* EuAu2Si2 in I4/mmm, no. 139, (001) facet, top layer half a plane of Au, then Si: DFT (r2SCAN) azimuthally averaged tensile surface stress -0.6 N/m
* SrMgSi in Pnma, no. 62, (101) facet, top layer SrSi, then Sr: DFT (r2SCAN) azimuthally averaged tensile surface stress 0.4 N/m
* URhIn in P-62m, no. 189, (10-10) facet, top layer half a plane of URhIn, then In: DFT (r2SCAN) azimuthally averaged tensile surface stress 1.8 N/m
* SnV4S8 in F-43m, no. 216, (100) facet, top layer 2 S, then 2 S and 2 V: DFT (r2SCAN) azimuthally averaged tensile surface stress 1.2 N/m